SOGGA run on Zn2WO4 (001) surface (C2/c), film thickness 4.3 Å (remark: doubtful: the cells may differ in a second way, such as a distortion that only some of them made, so their differences needn't come from the stated change) finished: ionisation energy = 5.17 eV
HSE12s run on CaO3, slab model of the (010) surface, approximately 9 Å thick, with S on the outermost O sites finished: E_vac − E_CBM = 2.97 eV
DFT-HSE06 run on Cr2B (010) surface (Fddd), film thickness 7.3 Å finished: density of states N(E) averaged over approximately EF ± 0.2 eV = 0.545 states/eV per atom
DFT-r2SCAN run on HfTaSi2C4 (P3m1), (11-20) surface, 8.1 Å film finished: density of states N(E) averaged over approximately EF ± 0.2 eV = 0.131 states/eV per atom
HSE12s+SOC run on LaCoC (P21/c), (001) surface, 11.1 Å film (remark: doubtful) finished: E_vac − E_CBM = 2.22 eV
HSE12 run on Bi2Te3, free-standing 2D crystal finished: E_vac − E_CBM = 3.96 eV
DFT-PBEsol run on Pt2GaSi (P2_1/m), Ga_i^{0} defect, 32-atom supercell, referenced to the pure elements finished: defect formation enthalpy ΔHf = 2.48 eV
DFT-r2SCAN run on Ni2Sn2Sb (P-1), Bi_Sb defect, substituted fraction x = 1/6 finished: energy of substitution = 0.48 eV
DFT-HSE06 run on Ta3Al2 (P4/mbm) (remark: doubtful: it includes the strain energy of another functional's geometry) finished: enthalpy of formation = -0.33 eV per atom
MS-PBEl run on Pd2Au12AlIn (Cmmm) finished: density of states N(E) averaged over approximately EF ± 0.4 eV = 0.335 states/eV per atom
N12 run on Hf4Zr3N7 (C2/m), neutral Zr-on-Hf antisite (site 2 of 2), 42-atom cell finished: density of states N(E) averaged over approximately EF ± 0.4 eV = 0.327 states/eV per atom
DFT-PBEsol run on CaTaN2 (10-10) surface (R-3m), film thickness 4.5 Å finished: surface energy σ = 2.74 J/m^2
MS0 run on CaIrSn (P-62m) (remark: doubtful: it includes the strain energy of another functional's geometry) finished: enthalpy of formation = -0.50 eV per atom
HSE12 run on 4Hc-TaSe2, Ag_Ta defect (site 1 of 2), substituted fraction x = 1/12 finished: density of states N(E) averaged over approximately EF ± 0.4 eV = 0.495 states/eV per atom
MS1 run on LiAgCuTaTe4 (P222) finished: atomic volume = 30.9 Å3/atom
BEEF-vdW run on SrRuCoAs2 (I-4m2) finished: density of states N(E) averaged over approximately EF ± 0.4 eV = 0.500 states/eV per atom
DFT-HSE06 run on La3CoGa3Ge2 (10-10) surface (P-62m), film thickness 12.4 Å finished: total magnetic moment per atom = 0.13 μ_B/atom
DFT-HSE06 run on Fr2AsP2 (Fmmm), P_As^{0} defect, 30-atom supercell, referenced to the pure elements (remark: doubtful: it includes the strain energy of another functional's geometry) finished: defect formation enthalpy ΔHf = -0.09 eV
DFT-r2SCAN run on rhombohedral perovskite KNbO3 finished: length of lattice vector a = 5.680 Å, lattice constant c = 6.986 Å
DFT-PBEsol run on Ba2Sr3Ta4O15 (P3m1) finished: hole effective mass (harmonic mean over directions) = 1.512 m0
DFT-HSE06 run on MgAu3Cu (C2/c), Li_Mg defect, substituted fraction x = 1/6 finished: density of states N(E) averaged over approximately EF ± 0.4 eV = 0.249 states/eV per atom
HSE06+D3(BJ) run on ZrPt4S5Se5 (Cm), free-standing 2D crystal, 2 ML finished: effective mass of electrons = 0.71 m0
MACE-MPA-0 (machine-learned potential) run on LuVO4 (001) surface (P2/c), film thickness 5.1 Å finished: surface energy σ = 0.52 J/m^2
OFR2 run on Nb3Mo13 (Amm2), Mn_Mo defect (site 6 of 7), substituted fraction x = 1/26 finished: density of states N(E) averaged over approximately EF ± 0.4 eV = 0.594 states/eV per atom
PBEsol+DMFT run on La2Ni3Si2 (C2/m) finished: largest paramagnetic-state d-shell local moment at long times = 0.048 Bohr magnetons, max. instantaneous d moment = 1.006 Bohr magnetons, quasiparticle mass renormalization = 1.141
PET-OMat-S (machine-learned potential) run on RhPd (11-20) surface (P3m1), film thickness 8.1 Å finished: surface energy σ = 1.85 J/m^2
DFT-r2SCAN run on ScHf4N4 (I4/m) finished: enthalpy of formation = -1.76 eV per atom
DFT-PBEsol run on Ag3Al4 (R-3m), (11-20) surface, 5.9 Å film (remark: doubtful: the cells may differ in a second way, such as a distortion that only some of them made, so their differences needn't come from the stated change) finished: density of states N(E) averaged over approximately EF ± 0.2 eV = 0.254 states/eV per atom
BEEF-vdW run on InGa3TeSe3 (P3m1), Cl_Se defect (site 2 of 3), substituted fraction x = 1/12 (remark: doubtful: it includes the strain energy of another functional's geometry) finished: energy of substitution = 0.41 eV
DFT-PBEsol run on Zn2PN3 (Cmc21), Se substituting for P, 1 in 6 finished: energy of substitution = 5.80 eV
LDA+U run on NpOI (P4/nmm), free-standing 2D crystal, 1L finished: largest on-site spin moment = 4.022 Bohr magnetons
DFT-PBEsol run on Sr6SeTe5 (C2/m), Va_Sr^{0} defect (site 1 of 2), 36-atom supercell, referenced to the pure elements finished: defect formation enthalpy ΔHf = 5.90 eV